Simulation summary

Q: What does rev-vdW-DF2 give for rhombohedral PbSiSe₃ (No. 160) (+1.6% equibiaxial strain in (0001), other strain components zero)?
A: The average distance from each atom to its closest neighbor is 2.650 Å, the minimum first-shell distance around Se is 2.558 Å and the d_max from Se to its first coordination shell is 2.778 Å.

Task: estimate the PBE result for tetragonal ordered Al₀.₅Ga₀.₅P (No. 115) (ε = -2.25% along [110], all other strain components zero).
Answer: average distance from each atom to its closest neighbor 2.366 Å, minimum first-shell distance around Al 2.364 Å and d_max from Al to its first coordination shell 2.364 Å

Task: estimate the LDA result for monoclinic ordered In₀.₅Ga₀.₅AlO₃ (No. 8) (+1% equibiaxial strain in (001), other strain components zero).
Answer: average distance from each atom to its closest neighbor 1.872 Å, minimum first-shell distance around O 1.748 Å and d_max from O to its first coordination shell 2.080 Å

Q: What does PBEsol give for a 2D sheet of PtNiO₄ (biaxial in-plane strain ε = +2%)?
A: The average distance from each atom to its closest neighbor is 1.924 Å, the geometric thickness (center to center of the outermost atoms) is 1.840 Å, the minimum first-shell distance around O is 1.895 Å and the d_max from O to its first coordination shell is 2.016 Å.

Q: What does PBE give for trigonal Al₃Ag₂Co (No. 156) (ε = -3% along [1-100], all other strain components zero)?
A: The average distance from each atom to its closest neighbor is 2.604 Å, the minimum first-shell distance around Al is 2.419 Å and the d_max from Al to its first coordination shell is 2.886 Å.

Task: estimate the PBEsol result for a 2D sheet of ordered Hf₀.₅Zr₀.₅PBr.
Answer: average distance from each atom to its closest neighbor 2.601 Å, geometric thickness (center to center of the outermost atoms) 3.151 Å, lattice constant a 3.705 Å, b 6.415 Å and mean distance between the bromine site and the 3 closest atoms 2.844 Å

Task: estimate the PBEsol result for orthorhombic ZnS₂O₅ (No. 60) (same cell size and shape as ZnSe₂O₅).
Answer: average distance from each atom to its closest neighbor 1.621 Å and mean distance between the sulfur site and the 3 closest atoms 1.594 Å

Task: estimate the PBE result for rhombohedral Au₃Co₂ (No. 166) (same cell size and shape as Co₂Cu₃).
Answer: average distance from each atom to its closest neighbor 2.509 Å and mean distance between the gold site and the 12 closest atoms 2.556 Å

Task: estimate the PBEsol result for a 2D sheet of CrPCl (uniaxial ΔL/L0 = +2% along the in-plane direction orthogonal to a shortest lattice vector).
Answer: average distance from each atom to its closest neighbor 2.335 Å, geometric thickness (center to center of the outermost atoms) 2.552 Å, minimum first-shell distance around P 2.244 Å, d_max from P to its first coordination shell 2.255 Å and transverse in-plane strain ε_trans -0.572 %

Task: estimate the PBE result for monoclinic copper pyroarsenate (No. 5) (+2% equibiaxial strain in (100), other strain components zero) (remark: not the ground state).
Answer: average distance from each atom to its closest neighbor 1.754 Å, minimum first-shell distance around As 1.688 Å and d_max from As to its first coordination shell 1.769 Å

Task: estimate the PBE+D3(BJ) result for trigonal SnSeTe (No. 156) (+2% equibiaxial strain in (0001), other strain components zero).
Answer: average distance from each atom to its closest neighbor 2.927 Å, minimum first-shell distance around Te 3.000 Å and d_max from Te to its first coordination shell 3.248 Å

Task: estimate the PBEsol result for Ga2O3 (R-3) (on the lattice of Al2O3).
Answer: average distance from each atom to its closest neighbor 1.845 Å and mean distance between the gallium site and the 6 closest atoms 1.946 Å